Y-doped polar orthorhombic HfO2 (Pca2₁) with Y on 6.25% of cation sites and charge-compensating vacancies on 1.56% of O sites ((001) film, ε_xx = ε_yy = +2%, single SQS cell (Hf30Y2O63)) was studied in r²SCAN+rVV10, where its mean net Bader charge of Y equals 2.24 e, its mean net Bader charge of Hf equals 2.73 e and its mean net Bader charge of O equals -1.37 e.